First-principles data

Task: estimate the PBEsol result for Mn substituting for Li in LiInO2 (I41/amd) (1 in 8).
Answer: substitution energy 2.85 eV